Computed values

Pb<sub>2</sub>OPo in P4/nmm, No. 129 was studied in DFT-PBEsol (remark: doubtful), where its electron effective mass equals 0.41 electron masses.

intermetallic KMg<sub>4</sub>Bi<sub>3</sub> in P4/mmm, No. 123 was studied in r2SCAN+D3(BJ), where its electron effective mass equals 0.39 electron masses.

Within r2SCAN+D3(BJ), PbIBr<sub>2</sub> in C2/m, No. 12 is found to have an electron effective mass of 1.01 electron masses.

CaMgLa2O5 in Immm was studied in TASK (remark: doubtful), where its electron effective mass equals 1.30 electron masses.

Within mBJ, K<sub>2</sub>SiAs<sub>2</sub> in Ibam, No. 72 is found to have an electron effective mass of 1.07 electron masses.

LiH<sub>4</sub>PCO<sub>3</sub> in P2<sub>1</sub>/c, No. 14 (+2.4% strain along the [010] axis, no transverse cell relaxation) was studied in HSE06+D3(BJ), where its electron effective mass equals 0.63 electron masses.

ordered SnTe<sub>0.125</sub>S<sub>0.875</sub> in Cm, No. 8 was studied in DFT (LDA), where its electron effective mass equals 0.29 electron masses.

Cs2MgI4 in P21/m was studied in TASK, where its electron effective mass equals 0.48 electron masses.